Computed values

compound & system & theory & remark & reaction energy of the ligand's uptake [eV] \\
\hline
CdF2(111) & reaction Cd* + F* + CH3COOH(g) → Cd(CH3COO)* + HF(g) at a top Cd atom (originally bonded to 7 F), 1.50 nm² cell & r²SCAN+rVV10 & not checked against measurements & -0.30 \\
fluorinated hexagonal wurtzite (P6_3mc) ZnO(101̄0) with 11.9 F/nm² & reaction Zn(CH3)* + F* + CH4(g) → Zn(CH3)2* + HF(g) at a top Zn atom (originally bonded to 4 F and 1 O), cell area 1.34 nm² & HSE06-D3(BJ)//r²SCAN+rVV10 & not checked against measurements; a state may be metastable; the surface is metastable, as it has a lower form & 1.66 \\
HfF₄ (100) surface & reaction HfBr2* + F* + SiBr4(g) → HfBr3* + SiFBr3(g) at a top Hf atom (originally bonded to 6 F), cell area 1.52 nm² & r²SCAN+rVV10 & not checked against measurements; a state may be metastable & 0.11 \\
bare rutile TiO2(110) & reaction Ti* + Hacac(g) → Ti(acac)* + H* (on O) at a top Ti atom (originally bonded to 5 O), 1.15 nm² cell & RPBE//r²SCAN+rVV10 & not checked against measurements; sensitive to the slab's thickness & -0.25 \\
GaF3(01-12) at its fivefold site & reaction Ga(Me2amd)* + F* + H(Me2amd)(g) → Ga(Me2amd)2* + HF(g) (Me2amd = N,N'-dimethylacetamidinate) at a top Ga atom (originally bonded to 5 F), 2.01 nm² cell & RPBE//r²SCAN+rVV10 & not checked against measurements; a state may be metastable & 1.88 \\
fluorinated bixbyite In2O3(111), with 3.4 F per nm² & reaction InBr* + F* + SiBr4(g) → InBr2* + SiFBr3(g) at a top In atom (originally bonded to 3 O and 3 F), 1.78 nm² cell & RPBE//r²SCAN+rVV10 & not checked against measurements; a state may be metastable & -0.65 \\
clean Sc₂O₃(111), bixbyite (D5_3) structure & reaction Sc* + HCOOH(g) → Sc(HCOO)* + H* (on O) at a top Sc atom (originally bonded to 5 O), cell area 1.67 nm² & RPBE//r²SCAN+rVV10 & not checked against measurements; a state may be metastable & -1.42 \\
HfF₄ (100) surface & reaction Hf* + CH3CN(g) → Hf(CH3CN)* at a top Hf atom (originally bonded to 6 F), cell area 1.52 nm² & ωB97M-V//r²SCAN+rVV10 & not checked against measurements & -1.72 \\
fluorinated m-HfO₂(1̄11), F areal density 18.3 × 10¹⁴ cm⁻² & reaction Hf(NH2)3* + F* + NH3(g) → Hf(NH2)4* + HF(g) at a top Hf atom (originally bonded to already come out onto the surface, 6.3 Å from its site, and has 6 F), rebuilt surface, 1.31 nm² simulation cell & HSE06-D3(BJ)//r²SCAN+rVV10 & not checked against measurements; the surface has many rebuilt forms, and lower ones may exist; the surface is metastable, as it has a lower form & 0.91 \\
clean hexagonal La₂O₃(0001) surface & reaction La* + CH3OH(g) → La(OCH3)* + H* (on O) at a top La atom (originally bonded to 6 O), cell area 1.20 nm² & rev-vdW-DF2//r²SCAN+rVV10 & not checked against measurements & -0.89 \\
LaF₃ (0001) surface & reaction La(C2H5)* + F* + C2H6(g) → La(C2H5)2* + HF(g) at a top La atom (originally bonded to 9 F), cell area 1.33 nm² & r²SCAN+rVV10 & not checked against measurements; a state may be metastable & 3.10 \\
amorphous AlF₃ & reaction AlCl2* + F* + HCl(g) → AlCl3* + HF(g) at a top Al atom (originally bonded to 5 F), cell area 1.39 nm² & r²SCAN+rVV10 & not checked against measurements; a state may be metastable; one site of one small amorphous model & 0.91 \\
CaF2(111) & reaction Ca* + F* + Hhfac(g) → Ca(hfac)* + HF(g) at a top Ca atom (originally bonded to 7 F), 1.52 nm² cell & RPBE//r²SCAN+rVV10 & not checked against measurements & 1.08 \\
amorphous AlOF & reaction Al(OCH3)2* + F* + Si(CH3)3(OCH3)(g) → Al(OCH3)3* + SiF(CH3)3(g) at a top Al atom (originally bonded to 4 F and 2 O), rebuilt surface, 1.39 nm² simulation cell & RPBE//r²SCAN+rVV10 & not checked against measurements; one site of one small amorphous model & 0.10 \\
CoCl₂ (101̄4) surface & reaction Co* + DME(g) → Co(DME)* (DME = 1,2-dimethoxyethane) at a top Co atom (originally bonded to 5 Cl), cell area 1.49 nm² & ωB97M-V//r²SCAN+rVV10 & not checked against measurements & -1.21 \\
a-Al₂O₃ with an areal fluorine density of 7.2×10¹⁴ cm⁻² & reaction Al* + F* + SiCl4(g) → AlCl* + SiFCl3(g) at a top Al atom (originally bonded to 2 O and 2 F), cell area 1.11 nm² & r²SCAN+rVV10 & not checked against measurements; one patch of a glass that a learned potential made; the surface is metastable, as it has a lower form & -0.31 \\
β-ZrF₄(100) with one added ZrF₄ unit & reaction Zr* + F* + Zn(C2H5)2(g) → Zr(C2H5)* + ZnF(C2H5)(g) at the added Zr atom (originally bonded to 6 F), cell area 1.54 nm² & r²SCAN+rVV10 & not checked against measurements & 0.76 \\
a-SiO₂ with an areal fluorine density of 4.1×10¹⁴ cm⁻² & reaction Si* + F* + Hacac(g) → Si(acac)* + HF(g) at a top Si atom (originally bonded to 3 O and 1 F), cell area 1.45 nm² & RPBE//r²SCAN+rVV10 & not checked against measurements; a state may be metastable; one patch of a glass that a learned potential made & 1.43 \\
InF₃ (011̄2) surface & reaction InCl2* + F* + SiCl4(g) → InCl3* + SiFCl3(g) at a top In atom (originally bonded to 6 F), cell area 1.17 nm² & HSE06-D3(BJ)//r²SCAN+rVV10 & not checked against measurements; a state may be metastable & -0.47 \\
ZnF₂ (110) surface & reaction Zn* + F* + Hacac(g) → Zn(acac)* + HF(g) at a top Zn atom (originally bonded to 5 F), cell area 1.65 nm² & HSE06-D3(BJ)//r²SCAN+rVV10 & not checked against measurements & -0.43 \\
BaF₂ (111) surface & reaction Ba* + F* + SiI4(g) → BaI* + SiFI3(g) at a top Ba atom (originally bonded to 7 F), cell area 1.48 nm² & rev-vdW-DF2//r²SCAN+rVV10 & not checked against measurements & -0.74 \\
β-Si3N4(0001) with 6.0 F and 6.0 NH per nm² & reaction Si* + F* + HCOOH(g) → Si(HCOO)* + HF(g) at a top Si atom (originally bonded to 3 N and 1 F), 1.50 nm² cell & RPBE//r²SCAN+rVV10 & not checked against measurements & 0.95 \\
AgCl(100) & reaction Ag* + Cl* + Hacac(g) → Ag(acac)* + HCl(g) at a top Ag atom (originally bonded to 4 Cl), 1.81 nm² cell & RPBE//r²SCAN+rVV10 & not checked against measurements; the whole slab distorted, so it may not be the real surface & 1.57 \\
clean (100) surface of NiO & reaction Ni* + Hhfac(g) → Ni(hfac)* + H* (on O) at a top Ni atom (originally bonded to 5 O), cell area 1.38 nm² & r²SCAN+rVV10 & not checked against measurements & -2.08 \\